First-principles data

[DFT (LDA)] Mn-Co-Pt-Ni compound MnCoPt2Ni2 (P2/m), (110) facet, 13.7 Å thick layer: theoretical electronic band gap = 0.0 eV